V4WMo (F-43m) was studied in HISS, where its density of states within about 0.2 eV of the Fermi level equals 0.374 states/eV per atom, its shear modulus (Hill average) equals 89.82 GPa, its Young's modulus (Hill average) equals 242.5 GPa, its elastic constant C11 equals 396.0 GPa, its elastic constant C12 equals 206.0 GPa and its elastic constant C44 equals 86.53 GPa. Within r2SCAN meta-GGA, YAu5As (P4/mmm) (on the lattice of YPt5As) is found to have a density of states within about 0.2 eV of the Fermi level of 0.382 states/eV per atom. Within r2SCAN meta-GGA, SrAgPt2Sn (I-4m2) is found to have a density of states within about 0.2 eV of the Fermi level of 0.435 states/eV per atom, a Drude plasma energy (mean over directions) of 5.123 eV, a Drude plasma energy (in the basal plane) of 5.181 eV, a Drude plasma energy (along c) of 5.005 eV, a resistivity times mean free path, ρλ (mean over directions) of 14.15 10⁻¹⁶ Ω m² and a resistivity times mean free path, ρλ (in the basal plane) of 13.78 10⁻¹⁶ Ω m². Within TASK, SnCd4Te5 (I4/mmm) is found to have a density of states within about 0.2 eV of the Fermi level of 0.180 states/eV per atom. Within r2SCAN meta-GGA, Nb2CuSb3 (P-4m2) (+1.5% uniaxial strain along [001]) is found to have a density of states within about 0.2 eV of the Fermi level of 0.572 states/eV per atom, an energy relative to the unstrained cell of 2.567 meV/atom and a uniaxial stress, positive in tension of 2.705 GPa. Within LDA (VWN), PbNi2Pt (I-4m2) (on the lattice of PtNi2Ga) is found to have a density of states within about 0.2 eV of the Fermi level of 0.459 states/eV per atom, a mean Fermi velocity of 5.483 10⁵ m/s and a largest spin moment on one atom of 0.000 μB. TaMo5 (Cmmm) was studied in PBEsol+SOC, where its density of states within about 0.2 eV of the Fermi level equals 0.522 states/eV per atom. Within r2SCAN meta-GGA, Ni2PdHfGe2 (P4mm) (+2% biaxial strain in the (001) plane) is found to have a density of states within about 0.2 eV of the Fermi level of 0.894 states/eV per atom, a Drude plasma energy (mean over directions) of 3.824 eV, a Drude plasma energy (in the basal plane) of 4.160 eV, a resistivity times mean free path, ρλ (mean over directions) of 10.90 10⁻¹⁶ Ω m², a resistivity times mean free path, ρλ (in the basal plane) of 9.648 10⁻¹⁶ Ω m² and an energy relative to the unstrained cell of 4.400 meV/atom. Within r2SCAN meta-GGA, CuRu4Nb3 (I4/mmm) (-3.6% biaxial strain in the (001) plane, other dimensions held) is found to have a density of states within about 0.2 eV of the Fermi level of 0.293 states/eV per atom, an energy relative to the unstrained cell of 73.82 meV/atom and a mean in-plane stress, positive in tension of -23.68 GPa. Pd3Pt4Si (I4/mmm) was studied in DFT (PBEsol), where its density of states within about 0.2 eV of the Fermi level equals 1.000 states/eV per atom. AgPtCd2 (P4/mmm) (on the lattice of Mg2PtAg) was studied in WC, where its density of states within about 0.2 eV of the Fermi level equals 0.341 states/eV per atom. ZnAuTi (P4mm) was studied in HSE06 hybrid DFT, where its density of states within about 0.2 eV of the Fermi level equals 0.380 states/eV per atom, its spin polarisation near the Fermi level equals 17.77 % and its largest spin moment on one atom equals 0.899 μB. Within HISS, Zn2Ni3Y (Cmmm) is found to have a density of states within about 0.2 eV of the Fermi level of 0.466 states/eV per atom. Within DFT-LDA, SrIrGe2 (R-3m) (on the lattice of SrNiGe2) is found to have a density of states within about 0.2 eV of the Fermi level of 0.474 states/eV per atom and a mean Fermi velocity of 4.756 10⁵ m/s. CaCuO2 (P4/mmm) (+1% uniaxial strain along [100]) was studied in rev-vdW-DF2, where its density of states within about 0.2 eV of the Fermi level equals 0.182 states/eV per atom, its mean Fermi velocity equals 6.597 10⁵ m/s, its energy relative to the unstrained cell equals 0.828 meV/atom and its uniaxial stress, positive in tension equals 2.191 GPa. Hg3AuPt2 (P4/mmm) (at 3 GPa) was studied in DFT (PBEsol), where its density of states within about 0.2 eV of the Fermi level equals 0.312 states/eV per atom. Within WC, Al2PtSr (R3m) is found to have a density of states within about 0.2 eV of the Fermi level of 0.521 states/eV per atom and a mean Fermi velocity of 5.157 10⁵ m/s. Within HSE03+SOC, TaB3 (C2/m) (on the lattice of VB3) is found to have a density of states within about 0.2 eV of the Fermi level of 0.075 states/eV per atom. SnCo2La2Si (P4mm) was studied in PBEsol+SOC, where its density of states within about 0.2 eV of the Fermi level equals 0.851 states/eV per atom, its largest spin moment on one atom equals 0.762 μB and its largest orbital moment on one atom, in size equals 0.051 μB. Within DFT-LDA, Zr3SSe3Te2 (P3m1) is found to have a density of states within about 0.2 eV of the Fermi level of 0.272 states/eV per atom. Sc2CuIn (P4/mmm) was studied in DFT-LDA, where its density of states within about 0.2 eV of the Fermi level equals 0.859 states/eV per atom and its mean Fermi velocity equals 2.843 10⁵ m/s. Within DFT (PBEsol), Ir2Si3 (P-3m1) (on the lattice of Co2Si3) is found to have a density of states within about 0.2 eV of the Fermi level of 0.189 states/eV per atom, a Drude plasma energy (mean over directions) of 4.792 eV, a Drude plasma energy (in the basal plane) of 5.061 eV, a Drude plasma energy (along c) of 4.203 eV, a resistivity times mean free path, ρλ (mean over directions) of 16.55 10⁻¹⁶ Ω m² and a resistivity times mean free path, ρλ (in the basal plane) of 15.56 10⁻¹⁶ Ω m². In5Sr (P6/mmm) was studied in DFT (PBEsol), where its density of states within about 0.2 eV of the Fermi level equals 0.485 states/eV per atom, its Drude plasma energy (mean over directions) equals 5.832 eV, its Drude plasma energy (in the basal plane) equals 6.317 eV, its Drude plasma energy (along c) equals 4.712 eV, its resistivity times mean free path, ρλ (mean over directions) equals 13.15 10⁻¹⁶ Ω m² and its resistivity times mean free path, ρλ (in the basal plane) equals 11.84 10⁻¹⁶ Ω m². AuTa (Cmme) (at 20 GPa) was studied in DFT-LDA, where its density of states within about 0.2 eV of the Fermi level equals 0.626 states/eV per atom and its mean Fermi velocity equals 5.302 10⁵ m/s. In2B3As4Sb (Cm) was studied in DFT (PBEsol), where its density of states within about 0.2 eV of the Fermi level equals 0.094 states/eV per atom. Au5W (Cmmm) (on the lattice of WIr5) was studied in HSE06 hybrid DFT, where its density of states within about 0.2 eV of the Fermi level equals 0.630 states/eV per atom. Ti2AlN (R-3m) was studied in DFT (PBEsol), where its density of states within about 0.2 eV of the Fermi level equals 0.455 states/eV per atom, its mean Fermi velocity equals 3.262 10⁵ m/s, its Drude plasma energy (mean over directions) equals 3.566 eV, its Drude plasma energy (in the basal plane) equals 3.498 eV, its Drude plasma energy (along c) equals 3.699 eV and its resistivity times mean free path, ρλ (mean over directions) equals 15.63 10⁻¹⁶ Ω m². Within DFT-LDA, Cu2TiSi (F-43m) is found to have a density of states within about 0.2 eV of the Fermi level of 0.574 states/eV per atom and a mean Fermi velocity of 3.189 10⁵ m/s. Hf3Mn2In (Cmmm) (on the lattice of Hf3Ti2In) was studied in HISS, where its density of states within about 0.2 eV of the Fermi level equals 0.503 states/eV per atom, its spin polarisation near the Fermi level equals -11.30 % and its largest spin moment on one atom equals 4.444 μB. Within r2SCAN meta-GGA, MnTlF6 (R-3) (on the lattice of TlCoF6) (remark: doubtful: the run may have ended in a false, metastable or unconverged electronic or spin state) is found to have a density of states within about 0.2 eV of the Fermi level of 0.084 states/eV per atom, a spin polarisation near the Fermi level of -13.02 % and a largest spin moment on one atom of 2.476 μB. Within MS-B86bl, Zn2BC2 (I4/mmm) is found to have a density of states within about 0.2 eV of the Fermi level of 0.144 states/eV per atom. AlSc2O (P63/mmc) was studied in N12, where its density of states within about 0.2 eV of the Fermi level equals 0.358 states/eV per atom.